First-principles data

Formula & Space group & System & Method & Lattice parameter along the a axis [Å] & Unit-cell edge length c [Å] & D$_{calc}$ [g/cm^3] & ⟨d$_{NN}$⟩ [Å] & Shortest bond length from Ag to its first coordination sphere [Å] & Largest Ag–ligand distance in the first coordination shell [Å] \\
\hline
LuAgZnP$_{2}$ & P3m1 & +2% uniaxial strain along [0001] & GGA-PBEsol & 3.981 & 6.659 & 7.453 & 2.523 & 2.495 & 2.849 \\